First-principles data

[PET-OMAD-S (machine-learned potential)] NiAs-type barium oxide in P63/mmc: shear modulus (VRH average) = 28.13 GPa, polycrystalline Young's modulus (Hill) = 74.57 GPa, c11 = 108.8 GPa, c12 = 68.08 GPa, c13 = 30.83 GPa, c33 = 165.1 GPa [expt.: BaO (rock salt, Fm-3m): shear modulus 35.55 GPa (single crystal, 298 K, Hill average from single-crystal constants, ultrasonic pulse)]
[PBEsol+D3(BJ)] BaCuSb in P63/mmc: shear modulus (VRH average) = 37.84 GPa, polycrystalline Young's modulus (Hill) = 93.14 GPa, c11 = 124.0 GPa, c12 = 35.94 GPa, c13 = 36.74 GPa, c33 = 70.30 GPa
[PET-OMat-S (machine-learned potential)] SrCaNi2Sn2Ge4 in Aem2, 2 + 2 superlattice: shear modulus (VRH average) = 25.78 GPa, polycrystalline Young's modulus (Hill) = 68.74 GPa, isotropic Poisson ratio (VRH) = 0.333, polycrystalline longitudinal elastic wave velocity v_l = 4.104 km/s, transverse elastic wave velocity in the polycrystal = 2.052 km/s, elastic-constant Debye temperature T_D = 248.6 K
[SevenNet-l3i5 (machine-learned potential)] BaLiAgGa in P2/m, 1 + 1 superlattice: shear modulus (VRH average) = 11.65 GPa, polycrystalline Young's modulus (Hill) = 31.40 GPa, isotropic Poisson ratio (VRH) = 0.348, polycrystalline longitudinal elastic wave velocity v_l = 3.164 km/s, transverse elastic wave velocity in the polycrystal = 1.528 km/s, elastic-constant Debye temperature T_D = 170.9 K
[SevenNet-l3i5 (machine-learned potential)] Co4Ni4N in I4/mmm, 1 + 1 superlattice: shear modulus (VRH average) = 93.32 GPa, polycrystalline Young's modulus (Hill) = 253.6 GPa, highest zone-center phonon frequency of the computed cell = 683.4 cm-1, isotropic Poisson ratio (VRH) = 0.358, polycrystalline longitudinal elastic wave velocity v_l = 7.006 km/s, transverse elastic wave velocity in the polycrystal = 3.290 km/s
[AM05] BaSrAu2As2 in P-3m1, 1 + 1 superlattice: shear modulus (VRH average) = 35.82 GPa, polycrystalline Young's modulus (Hill) = 89.55 GPa, highest zone-center phonon frequency of the computed cell = 158.3 cm-1, isotropic Poisson ratio (VRH) = 0.250, polycrystalline longitudinal elastic wave velocity v_l = 3.583 km/s, transverse elastic wave velocity in the polycrystal = 2.069 km/s
[PET-OMat-S (machine-learned potential)] Ir2NiPtCu6 in Pm: shear modulus (VRH average) = 76.16 GPa, polycrystalline Young's modulus (Hill) = 201.6 GPa, highest zone-center phonon frequency of the computed cell = 247.9 cm-1, isotropic Poisson ratio (VRH) = 0.324, polycrystalline longitudinal elastic wave velocity v_l = 4.710 km/s, transverse elastic wave velocity in the polycrystal = 2.405 km/s
[PET-OMat-S (machine-learned potential)] FeNiPd3Au in Pmma, 2 + 2 superlattice: shear modulus (VRH average) = 53.54 GPa, polycrystalline Young's modulus (Hill) = 143.0 GPa, isotropic Poisson ratio (VRH) = 0.336, polycrystalline longitudinal elastic wave velocity v_l = 4.253 km/s, transverse elastic wave velocity in the polycrystal = 2.116 km/s, elastic-constant Debye temperature T_D = 289.2 K
[PET-OMat-S (machine-learned potential)] Li4ReWS6 in R-3, 1 + 1 superlattice: shear modulus (VRH average) = 58.13 GPa, polycrystalline Young's modulus (Hill) = 141.7 GPa, highest zone-center phonon frequency of the computed cell = 446.1 cm-1, isotropic Poisson ratio (VRH) = 0.218, polycrystalline longitudinal elastic wave velocity v_l = 5.465 km/s, transverse elastic wave velocity in the polycrystal = 3.281 km/s
[PET-MAD-S 1.6 (machine-learned potential)] AlGaSe3 in Pmm2, 1 + 1 superlattice: shear modulus (VRH average) = 21.73 GPa, polycrystalline Young's modulus (Hill) = 53.33 GPa, isotropic Poisson ratio (VRH) = 0.227, polycrystalline longitudinal elastic wave velocity v_l = 3.748 km/s, transverse elastic wave velocity in the polycrystal = 2.228 km/s, elastic-constant Debye temperature T_D = 250.2 K
[PET-MAD-S 1.6 (machine-learned potential)] La2CuAuIn2Ga4 in Pmm2, 1 + 1 superlattice: shear modulus (VRH average) = 33.96 GPa, polycrystalline Young's modulus (Hill) = 89.32 GPa, isotropic Poisson ratio (VRH) = 0.315, polycrystalline longitudinal elastic wave velocity v_l = 3.926 km/s, transverse elastic wave velocity in the polycrystal = 2.039 km/s, elastic-constant Debye temperature T_D = 245.2 K
[PET-OMAD-S (machine-learned potential)] Cu2AgIn in Pmmn: shear modulus (VRH average) = 36.30 GPa, polycrystalline Young's modulus (Hill) = 98.20 GPa, highest zone-center phonon frequency of the computed cell = 202.3 cm-1, isotropic Poisson ratio (VRH) = 0.353, polycrystalline longitudinal elastic wave velocity v_l = 4.055 km/s, transverse elastic wave velocity in the polycrystal = 1.934 km/s